Al/Sc-terminated Al<sub>3</sub>Sc(111) with adsorbed cyclo-C(CH<sub>2</sub>)CCHCHCH by rev-vdW-DF2 → net Bader charge on the adsorbate -2.00 e, work function change on adsorption (one adsorbate per 1.16 nm²) -0.25 eV, highest harmonic wavenumber of the adsorbate 3125 cm-1